FeCoPt6 [Fm-3m], periodic 1/1 multilayer
functional: rVV10
density of states within about 0.4 eV of the Fermi energy: 1.199 states/eV per atom
spin polarization near EF: -38.81 %
maximum spin magnetic moment on a single atom: 3.238 μB
magnetocrystalline anisotropy per atom (positive favours an easy axis over an easy plane): 0.000 meV/atom
E_MCA/V (easy axis positive): 0.000 MJ/m³
orbital moment of the most magnetic element: 0.106 μB

UAs2O6 [C2/m]
functional: MACE-MPA-0+D3(BJ) (machine-learned potential)
heat of formation: -2.18 eV/atom

NiPtAuZn [P4/mmm], periodic 2/2 multilayer
functional: DFT-PBEsol
computed electronic band gap: 0.00 eV

ordered Sn0.5Si0.5O2 [Cmmm]
functional: DFT-HSE06
onset of the high-absorption region (α ≥ 10/μm): 6.298 eV
R(589 nm): 8.454 %
refractive index at a wavelength of 589 nm: 1.820
extinction coefficient κ (λ = 589 nm): 0.000
refractive index at a wavelength of 193 nm: 2.068
extinction coefficient κ (λ = 193 nm): 0.169